Simulation summary

Compound & System & Theory & Remark & Result \\
\hline
reaction HI* → H* + I* on Ru(0001) precovered with 3.1 Me-amd per nm² & 1.59 nm² cell, Me-amd: N,N'-dimethylacetamidinate & RPBE//rev-vdW-DF2 & any barrier to entering the layer is left out; the saddle is mainly another motion than the bond's breaking & E_TS − E(gas-phase reactant) 1.49 eV \\
the reaction MoO2Cl2* → MoO2Cl* + Cl* on Mo(321) precovered with 5.4 Si per nm² & 1.11 nm² cell & r²SCAN+rVV10//rev-vdW-DF2 & the same calculation in rev-vdW-DF2 missed its lab check on clean surfaces' barriers; the barrier may be too high, as the path starts above the reactants' lowest state & E_TS − E(gas-phase reactant) -3.64 eV \\
reaction Rh(EtCp)(chd)* → Rh(cyclo[CH2CHCHCHCHCH])(EtCp)* + H* on Rh(211) precovered with 7.9 NH per nm² & 1.78 nm² cell, chd: 1,3-cyclohexadiene & RPBE//rev-vdW-DF2 & - & E_TS − E(gas-phase reactant) 2.24 eV \\
reaction Ir(C2H4)2(Cp)* → Ir(cyclo[CCHCHCHCH])(C2H4)2* + H* on Ir(211) precovered with 7.7 NH per nm² & simulation cell of 1.82 nm² in the surface plane & rev-vdW-DF2 & this method missed its lab check on clean surfaces' barriers; any barrier to entering the layer is left out & E_TS − E(gas-phase reactant) -0.32 eV \\
TiBr₄* → TiBr₃* + Br* on H-precovered, Al-terminated Al₃Ti(110) (17.1 H/nm²) & simulation cell of 1.4 nm² in the surface plane & rev-vdW-DF2 & this method missed its lab check on clean surfaces' barriers; the layer rearranges into a higher form than its reference, and a lower one may exist; the search may have missed a lower arrangement of the layer; any barrier to entering the layer is left out & E_TS − E(gas-phase reactant) -0.73 eV \\
SiI₂N(C(CH₃)(NCH₃))(CH₃)* + I* formation from SiI₃N(C(CH₃)(NCH₃))(CH₃)* on (110)-oriented, Co/Si-terminated CoSi₂ & - & optB88-vdW//rev-vdW-DF2 & the same calculation in rev-vdW-DF2 missed its lab check; the saddle has no imaginary mode on a rigid slab; DFT didn't follow the whole path & E_TS − E(gas-phase reactant) -1.07 eV \\
reaction Cu(P(CH3)3)(acac)* → Cu(CH3C(O)CHC(CH2)O)(P(CH3)3)* + H* on Al-terminated θ-CuAl2(001) precovered with 15.9 Al per nm² & 1.83 nm² cell, acac: acetylacetonate & rev-vdW-DF2 & this method missed its lab check on clean surfaces' barriers; the surface itself rearranges & E_TS − E(gas-phase reactant) -1.62 eV \\
the reaction Ni(CO)4* → Ni(CO)3* + CO* on Ni-terminated δ-Ni2Si(100) (axes b < a < c) precovered with 2.9 N(CH3)2 per nm² & 1.05 nm² cell & optB88-vdW//rev-vdW-DF2 & the same calculation in rev-vdW-DF2 missed its lab check on clean surfaces' barriers; the layer rearranges into a higher form than its reference, and a lower one may exist; the saddle is mainly another motion than the bond's breaking & E_TS − E(gas-phase reactant) -1.65 eV \\
SiH₄(ads) → SiH₃(ads) + H(ads) on MoSi₂(112) (tetragonal, Si termination, Cl precoverage 8.1 nm⁻²) & simulation cell of 1.24 nm² in the surface plane & RPBE//rev-vdW-DF2 & the layer has a lower arrangement that the search missed; the surface itself rearranges; the layer rearranges into a higher form than its reference, and a lower one may exist; may include a further rebuilding of the surface; a lower path, on which other bonds change too, may exist & E_TS − E(gas-phase reactant) 2.14 eV; E_TS(covered) − E_TS(clean), both relative to the gas phase 1.44 eV \\